{"formula": "BaRu(SO4)2", "sg": "P-3", "xc": "HSE06", "magnetization M [μ_B/atom]": 0.00}